hexagonal gadolinium oxysulphide, at 300 K / r²SCAN / lattice thermal conductivity: 14 W/(m K) / isotopically pure lattice thermal conductivity: 15 W/(m K) / lattice thermal conductivity in 100 nm grains: 7.8 W/(m K) / lattice thermal diffusivity: 6.9 mm²/s / isochoric heat capacity: 2.08 MJ/(m³ K) / heat capacity weighted anharmonic linewidth percent of frequency: 1.2
tetragonal CaZnAsF in P4/nmm, No. 129 / r²SCAN / rms displacement along one axis at 298 K (Ca): 0.101 Å / rms displacement along one axis at 298 K (Zn): 0.106 Å / rms displacement along one axis at 298 K (As): 0.093 Å / rms displacement along one axis at 298 K (F): 0.101 Å
tetragonal La$_2$CuSb$_4$ in P$\bar{4}$m2, No. 115 / PBEsol + SOC / highest phonon energy: 26 meV
tetragonal Ag$_2$MgSiSe$_4$ in I$\bar{4}$2m, No. 121 / r2SCAN and r2SCAN+rVV10 / static dielectric constant: 8.5